DFT results

the study of a defect in DD-RSH-CAM (with r2SCAN's lattice and size correction) predicts that W on Ta's site in M'-YTaO4 in P2/c has a DD-RSH-CAM acceptor transition level of the defect relative to the valence band maximum of 5.19 eV.
the study of a defect in DD-RSH-CAM (with r2SCAN+rVV10's lattice and size correction) predicts that a V_{Br} center in CsNiCl3-type cesium cadmium bromide has a DD-RSH-CAM acceptor transition level of the defect relative to the valence band maximum of 3.97 eV, a min(ET − EV, EC − ET) for the deepest defect level in DD-RSH-CAM of 1.85 eV and a DD-RSH-CAM depth of the anion-vacancy donor level below the CBM of 1.85 eV.
the study of a defect in DD-RSH-CAM (with r2SCAN's lattice and size correction) predicts that an Oᵢ center in 2H-silicon carbide in P6₃mc has a DD-RSH-CAM acceptor transition level of the defect relative to the valence band maximum of 2.77 eV and a min(ET − EV, EC − ET) for the deepest defect level in DD-RSH-CAM of 0.67 eV.
the study of a defect in DD-RSH-CAM (with r2SCAN's lattice and size correction) gives C on S's site in Ge4Se3S in Pmn21 a DD-RSH-CAM acceptor transition level of the defect relative to the valence band maximum of 0.08 eV and a min(ET − EV, EC − ET) for the deepest defect level in DD-RSH-CAM of 0.08 eV.
the study of a defect in DD-RSH-CAM (with r2SCAN+rVV10's lattice and size correction) gives a Hᵢ center in trigonal sodium strontium oxide (Na₂SrO₂) in P3̄m1 a DD-RSH-CAM acceptor transition level of the defect relative to the valence band maximum of 4.50 eV, a min(ET − EV, EC − ET) for the deepest defect level in DD-RSH-CAM of 1.74 eV, an EC − ED of interstitial hydrogen (DD-RSH-CAM) of 1.74 eV and a ΔE_form(H_i, q = +1, EF = E_VBM) from DD-RSH-CAM with a H₂(g) reservoir of -3.13 eV.
the study of a defect in DD-RSH-CAM (with r2SCAN+rVV10's lattice and size correction) predicts that an Ag_{Ge} center in monoclinic HgAg₂GeTeS₃ in Cm has a DD-RSH-CAM acceptor transition level of the defect relative to the valence band maximum of 0.32 eV and a min(ET − EV, EC − ET) for the deepest defect level in DD-RSH-CAM of 0.32 eV.
the study of a defect in DD-RSH-CAM (with r2SCAN's lattice and size correction) predicts that a Mg_{Ga} center in monoclinic ordered Ga₀.₂₅Al₀.₇₅N in Pm has a DD-RSH-CAM acceptor transition level of the defect relative to the valence band maximum of 1.29 eV and a min(ET − EV, EC − ET) for the deepest defect level in DD-RSH-CAM of 1.29 eV.
the study of a defect in DD-RSH-CAM (with r2SCAN's lattice and size correction) gives interstitial Ag in B4C in Cm a DD-RSH-CAM acceptor transition level of the defect relative to the valence band maximum of 2.83 eV.
the study of a defect in DD-RSH-CAM (with r2SCAN+rVV10's lattice and size correction) gives a Hᵢ center in o-silicon diphosphide in Pbam a DD-RSH-CAM acceptor transition level of the defect relative to the valence band maximum of 1.47 eV, a min(ET − EV, EC − ET) for the deepest defect level in DD-RSH-CAM of 0.49 eV, an EC − ED of interstitial hydrogen (DD-RSH-CAM) of 0.49 eV and a ΔE_form(H_i, q = +1, EF = E_VBM) from DD-RSH-CAM with a H₂(g) reservoir of 0.11 eV.